Calculated properties

1. (101) surface of α-cristobalite SiO$_2$ with a single-silanol density of 4.9 nm⁻², etch step (*O)3Si(CF3) + H2O(g) → (*O)2Si(CF3)(OH) + *OH (H2O breaking the Si-O back bond), 1.63 nm² cell: r²SCAN+rVV10 Si-O distance at the transition state (a bond that the reaction forms) 1.76 Å, O-H distance at the transition state (a bond that the reaction forms) 1.25 Å, scissile O–H bond length in the transition structure 1.19 Å, scissile Si–O bond length in the transition structure 1.98 Å, TS imag. freq. (lower limit) 926 1/cm
2. strontium-doped HfO$_2$, monoclinic P21/c polymorph, 6.25% cation-site substitution, 3.12% of O sites vacant as compensation, clamped to the polar phase's (111) plane at 0% biaxial strain, in its own lowest orientation, one quasi-random Hf30Sr2O62 cell: DFT (r2SCAN) (remark: not checked against measurements; the monoclinic phase is strongly distorted) shortest pseudocubic lattice parameter 5.096 Å, intermediate pseudocubic lattice constant 5.194 Å, longest pseudocubic lattice constant 5.412 Å
3. reaction of HF with GeCl$_2$(OH)(OGeH$_3$) in water to give GeH$_3$(OH) and GeFCl$_2$(OH), undissociated molecules at 1 mol/L in pure water, no explicit solvent: PBE0-D3(BJ)/SMD//B3LYP-D4 (remark: checked against only a few measurements; the continuum hydrates HF too weakly) Gibbs free energy of reaction at 25 °C -8.7 kJ mol⁻¹
4. orthorhombic HfO$_2$ (#29), Hf-site C (C$_{\mathrm{Hf}}$): hybrid DFT (HSE06) shortest C–O bond length, q = -4 1.29 Å, off-center distance of the C dopant, charge state -4 2.02 Å
5. one P atom filling a single Cu vacancy 1.0 Å beneath the Al-terminated (001) facet of CuAl$_2$ (θ), P relaxes off the site: rev-vdW-DF2 P height above the topmost atoms of the clean surface 1.12 Å, off-center displacement of P 2.10 Å, r(P–nearest Al) 2.48 Å, Bader effective charge of P -1.88 e, largest host-lattice atomic displacement u$_{max}$ 0.09 Å
6. 5-layer stack of BN in Ab Ba Cb Bc Cb stacking, sites lettered from the bottom, anions in capitals: optB86b-vdW (remark: not checked against measurements) energy of the valence band top measured from the vacuum level above -6.004 eV, CBM energy referenced to the top-surface vacuum level -1.839 eV
7. gas-phase protolysis Ru(CH3)Cp(CO)2 + CH3OH → Ru(CH3O)Cp(CO)2 + CH4: ωB97X-D3(BJ) ΔS$_{rxn}$ at 298 K and 1 bar -27.4 J/(mol K), ZPE contribution to the enthalpy of reaction -5.6 kJ mol⁻¹
8. Ta_W defect in freestanding single-layer 2H-WSe$_2$ at +2% biaxial strain: r²SCAN+rVV10 favoured charge state q for E$_F$ in the middle of the gap -1 e